Computed values

1. SeCl(NiPr2)⁻(g, loosely bound complex) → Se(NiPr2)(g) + Cl⁻(g): ωB97M-V//ωB97X-D3(BJ) (remark: not checked against measurements) ΔE_diss(0 K) 0.74 eV
2. third transition state in the aqueous cleavage of the Si-N bond of Si(NH2)2(OH)-NHSiH3 (a cluster model of silicon nitride) by HF with acetic acid, 3 further explicit waters, etchant at 1 mol/L, its parts already together, associative path; at this point: Si-O forms: ωB97M-V/SMD//B3LYP-D4 WBI(Si–O, forming) 0.11
3. W_Ga+H near the a-SiO2/a-InGaZnO4 interface (model 2), depth in a-InGaZnO4 = 6.8 Å, relative to interface 1: r2SCAN meta-GGA (remark: one site in one model; includes a wider rearrangement of the stack; an unsure charge correction; not checked against measurements) reaction energy for defect passivation using H2 molecules as source or sink of atoms, Fermi level at the middle of the amorphous InGaZnO4 band gap (exothermic negative) -1.36 eV
4. surface reaction MoF6(ads) + SiH3(ads) → MoF5(ads) + SiH3F(ads) on Si-terminated Mo5Si3(110): RPBE//rev-vdW-DF2 (remark: this method puts whole depositions too far uphill) ΔE_rxn (species adsorbed separately) -0.71 eV